gas-phase electron-impact dissociative ionization e + GeFI$_{2}$ → GeI$_{2}$⁺ + F + 2e by CCSD(T)//ωB97X-D3(BJ) (remark: not checked against measurements) → thermochemical onset at 0 K 12.38 eV
pristine W(110), reaction C6H6N* + NH3 → aniline + NH2* at a full inhibitor layer of aniline (bound by aniline → C6H6N* + ½ H2; 2.0 per nm²), 1.48 nm² cell, gas at 10 Pa by transition-state theory on optB88-vdW//r2SCAN+rVV10 (remark: r2SCAN+rVV10 missed its lab check on layers' densities and losses; the reference surface relaxed to a lower form) → E$_{a}$ for desorption of the gaseous product (Arrhenius, 250 °C) 1.44 eV, common logarithm of k$_{des}$ in s⁻¹ for the volatile product at 250 °C 6.0
substitution of NO$_{3}$⁻ for H$_{2}$O in aqueous [Ga(H$_{2}$O)$_{6}$]³⁺ to form [Ga(NO$_{3}$)(H$_{2}$O)$_{5}$]²⁺, ligand, in any protonation state: nitrate by PBE0-D3(BJ)/SMD//B3LYP-D4 with no outer waters (remark: the same calculation in ωB97M-V/SMD missed its lab check; the method's mean absolute error on like measurements is 8.8 log units) → binding constant expressed as log10 K at 25 °C 2.6
Si DB (back bonds: 2 Ge, 1 Si) near the HfO$_{2}$/SiO$_{2}$/Si$_{0.75}$Ge$_{0.25}$(001) interface (Si$_{0.75}$Ge$_{0.25}$ pseudomorphic to Si), 0.6 Å into the Si0.75Ge0.25 from interface 4, the lower (001) face of Si0.75Ge0.25 against SiO2, total charge 0, reaction: Si-H + HF → Si-F + H2 by r2SCAN+rVV10 (remark: one path at one site in one model; not checked against measurements) → reactant-state energy measured from the neutral passivated site and a gas-phase HF molecule at infinite separation -0.33 eV, transition state (TS) energy with the non-interacting neutral passivated defect and HF gas molecule as the reference 1.31 eV, total-energy change from separated reactants to separated products -0.90 eV
ZrAl [Cmcm], jump of one host Al atom into a neighboring Al vacancy, 2.64 Å jump with fractional vector 0, -0.14, 0.5 by RPBE (remark: not checked against measurements; not relaxed in its magnetic state) → migration energy E$_{m}$ 0.95 eV
zinc-blende aluminium phosphide [F-43m], Be dopant on an Al site, with the pure elements as reservoirs by rev-vdW-DF2 with HSE06 band edges (remark: not checked against measurements) → midgap formation energy 1.05 eV, most stable charge state with the Fermi level at midgap -1 e
single Sc atom on freestanding 1H-TaS$_{2}$ monolayer with one S vacancy in the top S layer by RPBE on rev-vdW-DF2 geometries (remark: the same calculation in r2SCAN+rVV10 missed its lab check) → transition-state energy for penetration relative to the free atom -2.32 eV, energy at the through-sheet saddle point with respect to an adatom on the defect-free sheet 3.35 eV
aqueous conversion of [B(C2H4NO2)(OH)2] (tetrahedral, singlet, ligand bound by 1 amine N and 1 carboxyl O) to [B(C2H5NO2)(OH)3] (tetrahedral, singlet, ligand bound by 1 carboxyl O, protonated at amine N), balanced by liquid water; ligand, in any protonation state: glycinate by PBE0-D3(BJ)/SMD//B3LYP-D4 with no outer waters (remark: not checked against measurements) → ΔG° at 25 °C 28.4 kJ mol⁻¹
gas-phase reaction Ni(MeCp)2 → Ni(MeCp) + MeCp by PBE0-D3(BJ) (remark: not checked against measurements) → BDE at 298 K 340.4 kJ mol⁻¹, entropy of reaction at 298 K and 1 bar 193 J/(mol K)
wurtzite Al$_{0.67}$Sc$_{0.33}$N(0001) capacitor with short-circuited Ta(110) electrodes, 8 cation planes thick, ordered alloy with zigzag chains of the rarer cation, bcc Ta strained to fit the film, single domain by LDA on r2SCAN+rVV10 geometries (remark: the same calculation in r2SCAN+rVV10 missed its lab check; the electrode is strained by up to 5.2%; an interface reacted; includes any change in the interface's bonding) → switching-induced shift of the electron injection barrier (P away from minus toward the electrode) -0.06 eV
intermediate in the gas-phase formation of TaH(CH$_{3}$)$_{2}$Cl$_{2}$ and BH$_{2}$CH$_{3}$ from Ta(CH$_{3}$)$_{3}$Cl$_{2}$ and BH$_{3}$ via ligand exchange, singlet, with both the old and the new bonds by r2SCAN-D4//ωB97X-D3(BJ) (remark: not checked against measurements) → ΔH(298 K) relative to separated reactants -83.9 kJ mol⁻¹
reaction GaCl$_{2}$(OSiH$_{3}$)(g) + e⁻ → GaCl(OSiH$_{3}$)⁻(g) + Cl(g) by B2GP-PLYP-D3(BJ)//ωB97X-D3(BJ) (remark: not checked against measurements) → thermochemical onset at 0 K 1.23 eV
In-Ga-Zn oxide (amorphous, 4:2:3 metal atomic ratio), H atom (of a hydroxyl; nearest O at 1.017 and 1.51 Å; its O has Zn at 1.94 Å (which has 5 O), In at 2.11 Å (5 O)) at interstitial H (charge +1; as a hydroxyl; nearest metals Zn at 2.3 Å, In at 2.4 Å, Ga at 2.5 Å, Zn at 2.7 Å and In at 3.0 Å) by LAK on r2SCAN geometries (remark: such values missed their lab check, which had only other elements; a learned potential made the glass; includes a lasting rearrangement of the glass) → ²H quadrupolar coupling constant (C_Q) 0.147 MHz, η$_{Q}$ 0.16
In(acac)3 adsorbed on the clean Cu(111) surface, coverage 0.67 per nm², intact by r2SCAN+rVV10 (remark: partly dissociated, with a bond stretched by over 18%; at best metastable, as a reacted form is lower in r2SCAN+rVV10) → net Bader charge of the adsorbate -0.73 e, work function change upon adsorption -1.39 eV
polar orthorhombic (Pca21) HfO$_{2}$ with 12.5% Ce on the cation sites, the dopants clustered on neighbouring sites, stress-free, Hf28Ce4O64 cell by r²SCAN (remark: not checked against measurements) → average high-frequency dielectric constant ε$_{∞}$ 5.00
amorphous InGaZnO$_{4}$ generated with a cooling rate of 270 K/ps, 24 Ga atoms, defect-free, quenched sample 4 by HSE06 on r2SCAN geometries (remark: such values missed their lab check; a learned potential made the glass) → site-averaged absolute value of C_Q for ⁷¹Ga (all Ga sites) 15.8 MHz, average magnitude of C_Q(⁷¹Ga) for the 12 Ga atoms bonded to 4 O 16.1 MHz, average magnitude of C_Q(⁷¹Ga) for the 11 Ga atoms bonded to 5 O 14.6 MHz
AlCl3 on Rh(111) by r2SCAN+rVV10//rev-vdW-DF2 (remark: the same calculation in rev-vdW-DF2 missed its lab check on binding energies; some starts fell apart, so it may be short-lived; the slab's lower magnetic state isn't used) → ΔG$_{ads}$ (harmonic approximation, 200 °C, 10 Pa) -1.29 eV, ΔG$_{ads}$ (harmonic approximation, 300 °C, 10 Pa) -1.04 eV, ΔG$_{ads}$ (harmonic approximation, 400 °C, 10 Pa) -0.80 eV
aqueous conversion of [Fe(CN)2(H2O)4] (octahedral, quintet, ligand bound by 2 C) to [Fe(CN)2(H2O)3] (trigonal bipyramidal, quintet, ligand bound by 2 C), balanced by liquid water; ligand, in any protonation state: cyanide by r2SCAN-D4/SMD//B3LYP-D4 with no outer waters (remark: not checked against measurements) → ΔG° at 25 °C -6.6 kJ mol⁻¹
OH-terminated amorphous Ta$_{2}$O$_{5}$ (4.7 OH nm⁻²), reaction O-[C5H13O2Si]* + HfCl4 → O-HfCl3* + [C5H13O2Si]Cl at a full inhibitor layer of trimethoxy(propyl)silane (bound by Si(nPr)(OMe)3 + H* → SiC5H13O2* + CH4O; 1.6 per nm²), less one molecule per cell,, 1.27 nm² cell, gas at 10 Pa by transition-state theory on rev-vdW-DF2//r2SCAN+rVV10 (remark: not checked against measurements; one patch of a glass that a learned potential made; the slab has a lower form; with estimated vibrations) → decadic logarithm of the rate coefficient in s⁻¹ for reaction out of the adsorbed state at 250 °C -11.0
pristine Mo(110), MoCl5 adsorbed on a full inhibitor layer of 3-hexyne (bound by hexyne → C6H9* + ½ H2; 3.3 per nm²), 1.54 nm² cell by transition-state theory on optB88-vdW//r2SCAN+rVV10 (remark: not checked against measurements; each molecule is taken to wait as the bound ion; the adsorbed precursor is ionized, so this holds only at about one per cell; with estimated vibrations) → Arrhenius activation energy E$_{a}$,des for desorption of the intact molecule, T = 400 °C 1.38 eV, log10 k$_{des}$ (k$_{des}$ in s⁻¹) for desorption of the intact molecule at 250 °C 3.5, log10 k$_{des}$ (k$_{des}$ in s⁻¹) for desorption of the intact molecule at 400 °C 6.5, log10 k$_{des}$ (k$_{des}$ in s⁻¹) for desorption of the intact molecule at 550 °C 8.4
the gas-phase dissociative electron attachment e⁻ + SiMe3(OEt) → SiMe2(OEt)⁻ + CH3 by PBE0-D3(BJ)//ωB97X-D3(BJ) (remark: not checked against measurements) → thermochemical onset at 0 K 2.99 eV
the gas-phase reaction Zr(NMe2)4 + HF → ZrF(NMe2)3 + HNMe2 by ωB97M-V//PBE0-D3(BJ) (remark: not checked against measurements) → reaction enthalpy change, ΔH$_{rxn}$ (298 K) -122.8 kJ mol⁻¹, Δ$_{r}$G (298 K, 1 bar) -131 kJ mol⁻¹, Δ$_{r}$G (500 K, 1 bar) -137 kJ mol⁻¹, Δ$_{r}$G (700 K, 1 bar) -143 kJ mol⁻¹
single Cu interstitial in borosilicate glass containing four B per 15 Si atoms, charge +2, Fermi level at mid-gap, mean over cells' lowest sites by DD-PBE0 on r2SCAN geometries (remark: not checked against measurements; the glass is a bond-switching model) → formation energy with μ_Cu set to the energy of an isolated Cu atom 0.12 eV
Se vacancy in freestanding monolayer 1T-PtSe$_{2}$ by HSE (remark: such sites, shapes and spins missed their lab check) → overall spin moment when the charge is +1 1 μB, overall spin moment when the charge is 0 0.0 μB, overall spin moment when the charge is -1 1 μB
outward diffusion of B at the Ru/Si-terminated CsCl-type RuSi(110) surface, 1.4 B atoms/nm², from its most stable site up to 2.15 Å deep to that on the surface by rev-vdW-DF2 + harmonic transition-state theory (remark: not checked against measurements; a host atom moved far off its site) → log₁₀ rate constant (s⁻¹) at 200 °C 12.6, log₁₀ rate constant (s⁻¹) at 300 °C 12.6, log₁₀ rate constant (s⁻¹) at 400 °C 12.7
a-Si$_{3}$N$_{4}$ surface bearing 4.3 NH$_{2}$ groups and 4.3 NH groups per nm², reaction [C5H9O2]* + MoO2Cl2 → Cl* + [C5H9O2]MoO2Cl at a full inhibitor layer of pivalic acid (bound by tBuCOOH + NH2* → C5H9O2* + NH3; 3.4 per nm²), less one molecule per cell,, 1.16 nm² cell by HSE06-D3(BJ)//r2SCAN+rVV10 (remark: not checked against measurements; its edge-sharing tetrahedra may be unusually reactive; one patch of a glass that a learned potential made; the slab has a lower form) → final-state energy with products adsorbed, relative to reactants at infinite separation -0.27 eV, energy of the separated products relative to the separated reactants 0.34 eV
the gas-phase reaction Co(acac)3 + NH3 → Co(NH2)(acac)2 + Hacac, acac: acetylacetonato by transition-state theory on PBE0-D3(BJ) (remark: not checked against measurements; the products need a change of spin; a lower saddle may have been missed; the barrier from the reactants' complex may be much higher) → log10(k$_{obs}$/s⁻¹) under pseudo-first-order conditions, 100 Pa co-reactant, 200 °C -9.6, log10(k$_{obs}$/s⁻¹) under pseudo-first-order conditions, 100 Pa co-reactant, 300 °C -7.4, log10(k$_{obs}$/s⁻¹) under pseudo-first-order conditions, 100 Pa co-reactant, 400 °C -5.8
β-gallium(III) oxide [C2/m], Sn dopant on a Ga site, octahedral Ga site, charge +1 by HSE → Sn self-force constant along the softest principal axis 23.2 eV/Å², Sn self-force constant in the principal direction of intermediate stiffness 30.3 eV/Å², on-site IFC of Sn (stiffest axis) 33.8 eV/Å²
dissociative ionization of gaseous WSF$_{2}$ into WSF + F⁺ + 2 e⁻ by electron impact by r2SCAN-D4//ωB97X-D3(BJ) (remark: not checked against measurements) → thermochemical onset at 0 K 23.64 eV
an isolated pair of neutral Si and Kr atoms, lowest electronic state found, relative to the separate atoms by scalar-relativistic MP2 (remark: not checked against measurements) → interatomic potential at 1.1 Å 74.39 eV, interatomic potential at 1.2 Å 51.15 eV, interatomic potential at 1.3 Å 34.86 eV, interatomic potential at 1.4 Å 23.66 eV, interatomic potential at 1.5 Å 16.05 eV, interatomic potential at 1.6 Å 10.90 eV
gas-phase dissociative ionization e⁻ + cyclohexanone → C6H9O⁺ (SMILES O=C1[CH]CCCC1) (rearranged) + H + 2 e⁻ by B2GP-PLYP-D3(BJ)//ωB97X-D3(BJ) (remark: this method's mean absolute error is over its lab check's limit) → thermochemical onset at 0 K 11.24 eV
Si2N2O [Cmc21], Sb on Si's site, charge 0, spin 1/2, about C1 symmetry, nucleus: O with 1 Si at 1.64 Å and 1 Sb at 1.98 Å, 1.98 Å from the atom with the most spin by HSE → N$_{p}$↑ − N$_{p}$↓ in the atom's PAW sphere 0.183 electrons